Computed values

With r2SCAN+rVV10, we obtain for Rb(NH₃)₂Br in No. 15 a rubidium electric field gradient (V_zz) of 1.97 ×10²¹ V/m², a Rb quadrupolar asymmetry parameter η_Q of 0.82, a Rb NQCC (absolute value) of 6.34 MHz, a highest nuclear quadrupole resonance frequency of rubidium of 3.51 MHz, a nitrogen electric field gradient (V_zz) of -7.38 ×10²¹ V/m² and a N quadrupolar asymmetry parameter η_Q of 0.06. With r²SCAN, we obtain for Pt8Ag in P-31m a NN Pt–Ag separation of 2.79 Å and a first-neighbor distance r(Pt–Pt) of 2.79 Å. Calculations on CaRhCuSi₂ in No. 119 with r²SCAN yield an interband ε_2 at 0.5 eV of 64, an interband ε_2 at 0.75 eV of 54, an interband ε_2 at 1 eV of 39, an interband ε_2 at 1.25 eV of 19, an interband ε_2 at 1.5 eV of 13 and an interband ε_2 at 2 eV of 6.9. With r²SCAN, we obtain for CaNiCuAl in No. 160 a V/N of 18.6 Å3/atom.